Calculated properties

pristine molybdenum (110) substrate, surface Mo atom (bonded to 10 Mo, and to C of the adsorbate; 0.1 Å above the adsorbate-free surface's top heavy atom) beside intact adsorbed 1,3-dimethylimidazol-2-ylidene, θ = 0.89 nm⁻² by r²SCAN ΔSCF on r²SCAN+rVV10 geometries (remark: its lab check passed, but had no case like this) -> Mo 3d5/2 core-electron binding energy (CEBE) from E$_{F}$ on a scale anchored to one measured line 227.73 eV, E$_{B}$(Mo 3d5/2) − E$_{B}$(substrate Mo 3d5/2) -0.17 eV, initial-state Mo 3d5/2 chemical shift referenced to the substrate signal -0.10 eV, core-hole screening contribution to the Mo 3d5/2 BE shift relative to the substrate signal -0.07 eV